Simulation summary

transition-state theory on RPBE//r²SCAN+rVV10 gives the reaction AsH3(g) → AsH2* + H* (dissociative adsorption) at the two atoms of one dimer (bare Si and bare Si) on clean Si(001)-2×1, with one Ge atom just under the site (2.36 nm² cell) (remark: r2SCAN+rVV10 missed its lab check on barriers) a decadic logarithm of the rate per available site in 1/s, from the gas phase over the barrier, at 1 Torr and 400 °C of 1.3, a decadic logarithm of the rate per available site in 1/s, from the gas phase over the barrier, at 1 Torr and 600 °C of 1.6, a decadic logarithm of the rate per available site in 1/s, from the gas phase over the barrier, at 1 Torr and 800 °C of 1.8, a decadic logarithm of the rate per available site in 1/s, from the gas phase over the barrier, at 1 Torr and 1000 °C of 2.0, a log10(k/s⁻¹) from the adsorbed state at 400 °C of 9.1 and a log10(k/s⁻¹) from the adsorbed state at 600 °C of 9.9.